## clinopyroxene MgGeO3 [C2/c]
r2SCAN results
optical dielectric constant: 3.17
min. optical phonon freq. (Γ point): 120 cm^-1
highest Γ-point phonon frequency including LO–TO splitting: 900 cm^-1
average polar-mode frequency ⟨ω⟩: 334 cm^-1

## pyrite-type SiN₂
r2SCAN results
optical dielectric constant: 5.20
wavenumber of the softest optical phonon: 419 cm^-1
highest Γ-point phonon frequency including LO–TO splitting: 1019 cm^-1
reciprocal effective permittivity for polarons (1/ε∞ − 1/ε0): 0.0984

## Mg2GeO4 [Fd-3m]
HSE06 results
optical dielectric constant: 3.09
min. optical phonon freq. (Γ point): 211 cm^-1
highest Γ-point phonon frequency including LO–TO splitting: 814 cm^-1

## SrFeSbO₅ [No. 15]
HSE06, on the structure from r²SCAN results
optical dielectric constant: 3.69

## SrCa2(PO4)2 [R-3m]
HSE06 results
optical dielectric constant: 2.91
min. optical phonon freq. (Γ point): -115 cm^-1
highest Γ-point phonon frequency including LO–TO splitting: 1170 cm^-1

## Mg₂WO₅ [No. 63]
r2SCAN results
optical dielectric constant: 3.86
min. optical phonon freq. (Γ point): 12 cm^-1
highest Γ-point phonon frequency including LO–TO splitting: 916 cm^-1

## Mg₄Ta₂O₉ [No. 14]
HSE06 results
optical dielectric constant: 3.75
min. optical phonon freq. (Γ point): -78 cm^-1
highest Γ-point phonon frequency including LO–TO splitting: 848 cm^-1

## ordered Ba₀.₅Ca₀.₅ZrO₃ [No. 107]
HSE06 results
optical dielectric constant: 3.99
min. optical phonon freq. (Γ point): -130 cm^-1
highest Γ-point phonon frequency including LO–TO splitting: 829 cm^-1

## ZnAlAsS [No. 160]
r²SCANh results
optical dielectric constant: 6.47
min. optical phonon freq. (Γ point): 75 cm^-1
highest Γ-point phonon frequency including LO–TO splitting: 459 cm^-1

## Rb₂BaO₂ [No. 60]
PBE0 results
optical dielectric constant: 3.02
min. optical phonon freq. (Γ point): 29 cm^-1
highest Γ-point phonon frequency including LO–TO splitting: 411 cm^-1

## lithium zinc germanate [No. 7]
r2SCAN results
optical dielectric constant: 3.09
min. optical phonon freq. (Γ point): 116 cm^-1
highest Γ-point phonon frequency including LO–TO splitting: 814 cm^-1
average polar-mode frequency ⟨ω⟩: 382 cm^-1

## ceria (CeO2) [Fm-3m]
r2SCAN results
optical dielectric constant: 6.93
min. optical phonon freq. (Γ point): 267 cm^-1
highest Γ-point phonon frequency including LO–TO splitting: 542 cm^-1
average polar-mode frequency ⟨ω⟩: 267 cm^-1
experiment: electronic permittivity = 5.31 (fluorite)

## Mn₂FeCr₃O₈ [No. 166]
HSE06, on the structure from r²SCAN+U results
optical dielectric constant: 4.66

## BaLa₄Ti₄O₁₅ [No. 158]
HSE06 results
optical dielectric constant: 4.87
min. optical phonon freq. (Γ point): 42 cm^-1
highest Γ-point phonon frequency including LO–TO splitting: 808 cm^-1

## InAl₂N₃ [No. 36]
r2SCAN results
optical dielectric constant: 5.06
min. optical phonon freq. (Γ point): 132 cm^-1
highest Γ-point phonon frequency including LO–TO splitting: 845 cm^-1
average polar-mode frequency ⟨ω⟩: 409 cm^-1

## TaO(PO4) [P4/n]
r2SCAN results
optical dielectric constant: 3.72
min. optical phonon freq. (Γ point): 45 cm^-1
highest Γ-point phonon frequency including LO–TO splitting: 1238 cm^-1